SiO₂ on 4H-SiC(0001) and (000-1) (model 3), O atom (bonded to 2 Si at 1.61 Å with an angle of 158°; 5.4 Å into the amorphous SiO2 from the interface at the Si face (0001) of 4H-SiC) in a stack; r2SCAN ΔSCF on HSE06 geometries (remark: atoms' shifts narrowly missed their lab check; one small model of the interface); O 1s XPS peak shift towards higher binding energy from the average position inside the amorphous SiO₂ 0.09 eV